| formula | symmetry | case | functional | remark | result |
|---|---|---|---|---|---|
| Al2O3 on (0001) Al0.25Ga0.75N | - | Al atom (bonded to 4 O at 1.71 to 1.81 Å; 2.5 Å from the defect's centre; 4.2 Å into the amorphous Al2O3 from the interface at the N face (000-1) of Al0.25Ga0.75N) at an O vacancy (charge +1; spin moment 1 μB; 3.2 Å into the amorphous Al2O3 from the interface at the N face (000-1) of Al0.25Ga0.75N) in a stack | r2SCAN ΔSCF on HSE06 geometries | atoms' shifts narrowly missed their lab check; one small model of the interface; the glass has partly ordered; the mean of any spin-split line; the frozen core made Al's shifts 12% off in test molecules | ΔEB(Al 2p) relative to the same atom in the defect-free system 0.15 eV |
| α-cristobalite SiO2(101) with 4.9 single silanols per nm² | - | etch step (*O)Si(OH)3 + H2O(g) → *OH + Si(OH)4(g) (H2O breaking the last Si-O back bond; once the site has reacted with 2 H2O), 1.63 nm² cell | rev-vdW-DF2//r2SCAN+rVV10 | r2SCAN+rVV10 missed its lab check on barriers; a higher saddle may lie on the way | activation barrier relative to the adsorbed reactants 1.59 eV; saddle-point energy relative to the separated-reactant asymptote 0.82 eV; reverse barrier from the adsorbed products 1.17 eV |
| O_i in amorphous InGaZnO4 with a low mass density of 5.53 g/cm³ | - | at a site where it rests at charge 0 as a peroxide ion, with O bonded to Zn at 1.96 Å, In at 2.13 Å, and O bonded to In at 2.18 Å, In at 2.24 Å, In at 2.33 Å, Fermi level at the conduction band minimum, against ½O2 | DFT (r2SCAN) | a learned potential made the glass; not checked against measurements, and a related check on crystals missed; one site in one model | formation energy at charge 0 0.41 eV |
| cleavage of the In–Sb bond by HBr in water for the In(OH)2(H2O)-SbH2 cluster model of InSb | - | 3 further explicit waters, etchant at 1 mol/L, its parts already together, direct path with no adduct | ωB97M-V/SMD//B3LYP-D4 | this method missed its lab check; includes the metal's uptake of water; the metal may hold too few waters | ΔG of the reactant complex vs. separated reactants (25 °C) -53.5 kJ/mol; ΔG‡ of the first step (H transfer) measured from the separated reactants at 25 °C 72.0 kJ/mol; G(intermediate) − G(separated reactants) at 25 °C (bond intact, no new metal-bound group other than water) 31.5 kJ/mol; Gibbs energy of the second transition state relative to the separated reactants (In-Br forms and In-Sb breaks, 25 °C) 50.1 kJ/mol; relative Gibbs energy of the post-reaction complex (25 °C, separated reactants as zero) 1.3 kJ/mol |
| WOI2 adsorbed on Si-terminated t-WSi2(112) | - | - | r2SCAN+rVV10//rev-vdW-DF2 | the same calculation in rev-vdW-DF2 missed its lab check on binding energies; the surface itself rearranges; some starts fell apart, so it may be short-lived | harmonic Gibbs free energy of adsorption at 10 Pa and 200 °C -3.30 eV; harmonic Gibbs free energy of adsorption at 10 Pa and 300 °C -2.98 eV; harmonic Gibbs free energy of adsorption at 10 Pa and 400 °C -2.67 eV |
| amorphous In-Ga-Zn oxide (In:Ga:Zn = 1:3:6) | - | Zn atom (neighbours O at 1.86, 1.91 and 1.93 Å; nearest metal Ga at 3.03 Å; 2.18 Å from the defect) at an O vacancy (charge +1; the missing O was bonded to 1 In, 2 Ga and 1 Zn; nearest metals Ga at 1.7 Å, Zn at 2.2 Å, In at 2.6 Å, Ga at 2.8 Å and Ga at 3.1 Å) | LAK on r2SCAN geometries | a learned potential made the glass; this form is never the stable one in HSE06 | s contribution to the local spin moment in the PAW sphere 0.003 electrons; p-orbital spin population in the atom's PAW sphere 0.010 electrons; net spin of d character in the atom's projector augmented-wave sphere 0.009 electrons |
| Al7InN8 | Cm | point defect Ti(Al), an ordered alloy, on the 4b site with 4 N neighbours at a mean 1.90 Å | r2SCAN with HSE06 band edges | such peaks were too low in GaN; this method missed its lab check on levels | luminescence band maximum for radiative capture of a hole by the defect with charge 0 2.82 eV |
| surface reaction MoH2_ads → MoH_ads + H_ads on single-crystal Mo(111) | - | - | rev-vdW-DF2 | - | length of the breaking Mo-H bond in the transition state 3.12 Å; rigid-slab imaginary frequency at the first-order saddle point, given as a positive number 133 1/cm; net Bader charge of the adsorbate at the transition state -0.73 e; ΔE_ZPE‡ for the forward reaction -0.06 eV |